rhombohedral LiZn2VMoO8 in R3 / DFT (r2SCAN) / bulk modulus B_0 32 GPa
cubic Ti3ON3 in I-43m / DFT (r2SCAN) / bulk modulus B_0 175 GPa
trigonal V3OsBe8 in P3m1 / DFT (r2SCAN) / bulk modulus B_0 193 GPa
KS9 in C2/c / r2SCAN+rVV10 / bulk modulus B_0 12 GPa